First-principles data

With r2SCAN+rVV10 with HSE06 band edges, we obtain for a C49 ZrSi₂ (010) contact on orthorhombic perovskite CaMnO₃ (010) (remark: this method failed a lab check: a barrier's change between two metals on one substrate) an electron barrier of -0.354 eV and a hole barrier of 2.26 eV. With r2SCAN with HSE06 band edges, we obtain for the Si (110)–ZrSi₂ interface, with interfacial As (remark: this method failed a lab check: a barrier's change on adding atoms) an electron barrier of 0.378 eV and a hole barrier of 0.741 eV. With r2SCAN with HSE06 band edges, we obtain for the ZnS (001)–YSi interface (remark: this method failed a lab check: a barrier's change between two contacts on one III–V crystal; this method failed a lab check: a barrier's change between two nitrides or other such compounds on Si or Ge) an electron barrier of 1.08 eV and a hole barrier of 2.28 eV. With r2SCAN+rVV10 with HSE06 band edges, we obtain for the TiS₂–1L-WSi₂N₄ interface (remark: this method failed a lab check: a barrier's change between two contacts, against spectra) an electron barrier of 2.35 eV and a hole barrier of 0.347 eV. With r2SCAN+rVV10 with HSE06 band edges, we obtain for a rhombohedral Ni₃C (011̄2) contact on hexagonal Li₃As (0001) (remark: this method failed a lab check: a barrier's change between two metals on one substrate) an electron barrier of 0.238 eV and a hole barrier of 0.844 eV. With r2SCAN+rVV10 with HSE06 band edges, we obtain for P213 RhSi(110) on Pm-3m SrTiO3(110) (remark: this method failed a lab check: a barrier's change between two metals on one substrate) an electron barrier of 0.0806 eV and a hole barrier of 3.25 eV. Calculations on monolayer Sb2Te3 on Ta2Se with r2SCAN+rVV10 with HSE06 band edges (remark: this method failed a lab check: a barrier's change between two contacts, against spectra) yield an electron barrier of -0.248 eV and a hole barrier of 0.982 eV. Calculations on a hexagonal close-packed Os (101̄1) contact on 4H SiC (112̄0) with r2SCAN+rVV10 with HSE06 band edges (remark: this method failed a lab check: a barrier's change between two metals on one substrate) yield an electron barrier of 1.91 eV and a hole barrier of 1.23 eV. With r2SCAN+rVV10 with HSE06 band edges, we obtain for P4/nmm HfSiS(001) on F-43m BeSe(110) (remark: this method failed a lab check: a barrier's change between two metals on one substrate) an electron barrier of 1.90 eV and a hole barrier of 1.43 eV. Calculations on a Zn (0001) coating on rutile-structured TiO₂ (101) with r2SCAN+rVV10 with HSE06 band edges yield an electron barrier of 0.307 eV. With r2SCAN+rVV10 with HSE06 band edges, we obtain for a face-centered cubic Au (110) contact on cubic BaZrO₃ (100), fit 3 (remark: this method failed a lab check: a barrier's change between two metals on one substrate) an electron barrier of 1.91 eV and a hole barrier of 2.77 eV. Calculations on a tetragonal CuAl₂ (101) contact on orthorhombic RuSb₂ (010) with r2SCAN+rVV10 with HSE06 band edges (remark: this method failed a lab check: a barrier's change between two metals on one substrate) yield an electron barrier of -0.0920 eV and a hole barrier of 0.614 eV. With r2SCAN+rVV10 with HSE06 band edges, we obtain for a face-centered cubic Pd (111) contact on hexagonal AlN (112̄0) (remark: this method failed a lab check: a barrier's change between two metals on one substrate) an electron barrier of 3.41 eV and a hole barrier of 2.24 eV. With r2SCAN+rVV10 with HSE06 band edges, we obtain for a tetragonal Pd₄Se (100) contact on cubic ZnS (110) (remark: this method failed a lab check: a barrier's change between two metals on one substrate) an electron barrier of 1.69 eV and a hole barrier of 1.71 eV. With r2SCAN+rVV10 with HSE06 band edges, we obtain for an orthorhombic IrGe (001) contact on cubic GaP (100) (remark: this method failed a lab check: a barrier's change between two metals on one substrate) an electron barrier of 1.37 eV and a hole barrier of 0.844 eV. Calculations on a tetragonal Zr₃Te (110) contact on cubic BAs (110) with r2SCAN+rVV10 with HSE06 band edges (remark: this method failed a lab check: a barrier's change between two metals on one substrate) yield an electron barrier of 0.971 eV and a hole barrier of 0.783 eV. With r2SCAN+rVV10 with HSE06 band edges, we obtain for a bct In (110) contact on monoclinic YTaO₄ (111̄) (remark: this method failed a lab check: a barrier's change between two metals on one substrate) an electron barrier of 1.03 eV and a hole barrier of 4.61 eV. With r2SCAN+rVV10 with HSE06 band edges, we obtain for P6/mmm NdGa2(0001) on F-43m AlSb(111)B, fit 3 (remark: this method failed a lab check: a barrier's change between two metals on one substrate; 4f levels left out) an electron barrier of 1.28 eV and a hole barrier of 0.273 eV. With r2SCAN+rVV10 with HSE06 band edges, we obtain for a face-centered cubic Al (100) contact on tetragonal ZnP₂ (001) (remark: this method failed a lab check: a barrier's change between two metals on one substrate) an electron barrier of 0.780 eV and a hole barrier of 1.34 eV. Calculations on the Si (001)–ZrN interface with r2SCAN with HSE06 band edges (remark: this method failed a lab check: a barrier's change between two nitrides or other such compounds on Si or Ge) yield an electron barrier of 0.323 eV and a hole barrier of 0.796 eV. Calculations on an orthorhombic FeAl₃Si₂ (001) contact on cubic CuI (100) with r2SCAN+rVV10 with HSE06 band edges (remark: this method failed a lab check: a barrier's change between two metals on one substrate) yield an electron barrier of 1.84 eV and a hole barrier of 0.714 eV. Calculations on a face-centered cubic Al (100) contact on monoclinic ZrO₂ (111) with r2SCAN+rVV10 with HSE06 band edges (remark: this method failed a lab check: a barrier's change between two metals on one substrate) yield an electron barrier of 0.761 eV and a hole barrier of 4.44 eV. Measurements on Al on ZrO2 find a Schottky barrier for electrons of 2.7 eV (ALD film on (100) Si, internal photoemission). With r2SCAN with hybrid band edges, we obtain for 4H-SiC with a Ta₀.₆Ge₀.₄O₂.₃ overlayer (remark: a learned potential made the glass; this method failed a lab check: barrier for electrons) an electron barrier of 0.631 eV. With r2SCAN+rVV10 with HSE06 band edges, we obtain for the Co (0001)–1L-WSi₂N₄ interface (remark: this method failed a lab check: a barrier's change between two contacts, against spectra) an electron barrier of 1.00 eV and a hole barrier of 1.69 eV.